First-principles data

| Formula | Space group | Theory | Result |
|---|---|---|---|
| C3H5CdCl3N2 | C2/c | r²SCAN+rVV10 | average Cd Bader charge 1.22 e; average C Bader charge 0.31 e; average N Bader charge -0.84 e; average H Bader charge 0.31 e; average Cl Bader charge -0.67 e |
| TaCoNiIr | Pmmm | r²SCAN | modulus of rigidity 144 GPa; Young's modulus of elasticity 367 GPa; Poisson's ratio ν 0.27; D_calc 15.6 g cm⁻³; bulk modulus 267 GPa; universal anisotropic index 0.50 |
| AgPdF4 | C2/m | r²SCAN shifted to the HSE06 gap | static refractive index n(0) 2.37; high-frequency dielectric constant 5.60; n(589 nm) 3.75; zero-frequency electronic birefringence Δn(0) 0.488; birefringence Δn at 589 nm 2.074; photon energy at which the direct absorption coefficient reaches 1 μm⁻¹ 1.60 eV |
| SbP2O6F2 | P-3 | r²SCAN+rVV10 | formation energy relative to the convex hull 51 meV atom⁻¹; atomisation energy per atom 4.81 eV per atom; D_calc 3.51 g cm⁻³; energy of formation including the spin-orbit interaction -2.190 eV per atom |